Simulation summary

With HSE, we obtain for the yttrium-vacancy pair (Y(Hf)–V(O)) in polar orthorhombic HfO2 in Pca2_1, orthorhombic (in its lowest form at each charge) (remark: the supercell may bias an open shell's anisotropy; not checked against measurements) a (+1/0) charge transition level above the VBM at -1.5% hydrostatic volume change of 3.867 eV, a (+1/0) charge transition level above the VBM at +1.5% hydrostatic volume change of 3.910 eV, an ε(+1/0) − E_VBM at -2% biaxial (001) strain of 3.871 eV, an ε(+1/0) − E_VBM at +2% biaxial (001) strain of 3.901 eV, a CTL (+1/0) referenced to the valence band edge at -1% strain, uniaxial loading along [100] of 3.870 eV and a CTL (+1/0) referenced to the valence band edge at +1% strain, uniaxial loading along [100] of 3.907 eV.